Computed values

We ran r2SCAN+rVV10 on RbGdP₂S₆ (P1̄) and found that its computed smallest valence-to-conduction band separation at the same k-point is 2.50 eV.

When Rb₂Pu₂TiS₆ (C2/m) is calculated with r2SCAN+rVV10, the computed smallest valence-to-conduction band separation at the same k-point is 0.32 eV and the computed fundamental gap including spin–orbit effects is 0.12 eV.

We ran HSE on NaLi₂I₂Br (Cmc2₁) and found that its computed smallest valence-to-conduction band separation at the same k-point is 5.16 eV, its computed fundamental gap including spin–orbit effects is 4.84 eV and its computed smallest direct gap including spin–orbit coupling (SOC) is 4.84 eV.

We ran HSE on PbPuV₂O₈ (C2/m) and found that its computed smallest valence-to-conduction band separation at the same k-point is 2.84 eV.

When Cs2LaYSe4 (P-3m1) is calculated with HSE, the computed smallest valence-to-conduction band separation at the same k-point is 3.21 eV, the computed fundamental gap including spin–orbit effects is 2.63 eV and the computed smallest direct gap including spin–orbit coupling (SOC) is 3.12 eV.

We ran HSE on MnAlF₅ (C2/c) and found that its computed smallest valence-to-conduction band separation at the same k-point is 6.20 eV.

We ran r²SCAN on Li₃NiCr₃S₈ (R3̄m) and found that its computed smallest valence-to-conduction band separation at the same k-point is 0.31 eV.

When Cs₂YGaBr₆ (P2₁/c) is calculated with HSE, the computed smallest valence-to-conduction band separation at the same k-point is 3.99 eV and the computed fundamental gap including spin–orbit effects is 3.95 eV.

We ran HSE on C₁₆H₁₄N₄NiO₆S₄ (P1̄) and found that its computed smallest valence-to-conduction band separation at the same k-point is 2.80 eV and its computed fundamental gap including spin–orbit effects is 2.61 eV.

When Ba3U2NpO9 (P-3m1) is calculated with r2SCAN+U, the computed smallest valence-to-conduction band separation at the same k-point is 0.65 eV and the computed fundamental gap including spin–orbit effects is 0.38 eV.

When ordered GeTe₀.₇₅Se₀.₂₅ (R3m) is calculated with GW (G₀W₀@r2SCAN), the computed smallest valence-to-conduction band separation at the same k-point is 0.52 eV, the quasiparticle weight at the valence band maximum is 0.76 and the quasiparticle weight at the conduction band minimum is 0.76.

We ran HSE on CH2N5Rb (Pnma) and found that its computed smallest valence-to-conduction band separation at the same k-point is 5.54 eV and its computed fundamental gap including spin–orbit effects is 5.54 eV.